crystal  space group  case  method  remark  result
CdHg2Te3  I-4m2  (100) surface, 9.2 Å film  DFT (PBEsol)  -  surface energy 0.20 J/m2
TaNbN₂  #156  -  HSE06 hybrid DFT  -  density of states within about 0.4 eV of the Fermi level 0.141 states/eV per atom
Ni₂In₃  #164  -  GAM  -  density of states within about 0.4 eV of the Fermi level 0.349 states/eV per atom
YB₄  #127  gallium at the boron position (site 1 of 3), 1/32 substitution  HSE06 hybrid DFT  -  density of states within about 0.4 eV of the Fermi level 0.104 states/eV per atom
Sc₂SbSe  #187  (11-20) surface plane, slab thickness = 3.9 Å  r2SCAN meta-GGA  -  density of states within about 0.2 eV of the Fermi level 0.610 states/eV per atom
Ti₄Nb₄Rh  #139  neutral niobium-on-titanium antisite, cell size N_atoms = 27  OFR2  -  density of states within about 0.4 eV of the Fermi level 1.321 states/eV per atom
In₅P₃As₂  #5  (100) surface plane, slab thickness = 18.8 Å  r2SCAN meta-GGA  -  mean distance to the nearest neighbour 2.568 Å; distance between the film's outermost nuclei 18.78 Å; shortest distance between two atoms 2.396 Å
MgV₄S₈  #216  (001) surface plane, slab thickness = 4.9 Å  HISS  doubtful: the cells may be in different spin or electronic states, so their differences needn't come from the stated change  electron affinity 5.24 eV
ZrNi₂Al₅  #139  (100) surface plane, slab thickness = 6.0 Å  r2SCAN meta-GGA  -  density of states within about 0.2 eV of the Fermi level 0.386 states/eV per atom
Ba₅Bi₂OSe  #123  bromine at the selenium position, 1/4 substitution  r2SCAN meta-GGA  doubtful  substitution energy 0.44 eV
Sc₃PdGa₂  -  (101)-cut slab, thickness ≈ 9 Å, indexed as {310} in the underlying cubic cell, Pb substituted for the outermost Ga  MS-PBEl  -  density of states within about 0.2 eV of the Fermi level 0.675 states/eV per atom
W₃AgRh₈  #1  closely spaced impurity pair  DFT (PBEsol)  -  density of states within about 0.4 eV of the Fermi level 0.704 states/eV per atom; interaction energy of the pair (negative for attraction) -0.121 eV
TaCo₂Ni  #119  (100) surface plane, slab thickness = 7.2 Å  r2SCAN meta-GGA  -  density of states within about 0.2 eV of the Fermi level 0.647 states/eV per atom; spin polarisation near the Fermi level -7.76 %; largest spin moment on one atom 1.956 μB
Y₂FeIrGa₄  #38  -  HSE06 hybrid DFT  not the ground state  calculated band gap 0.00 eV
Pb₂SnMgTeS₃  #2  -  PET-OMAD-S (machine-learned potential)  -  elastic Debye temperature 218.5 K
TaNiP  #62  (010) surface plane, slab thickness = 7.1 Å  r2SCAN+rVV10  -  density of states within about 0.2 eV of the Fermi level 0.532 states/eV per atom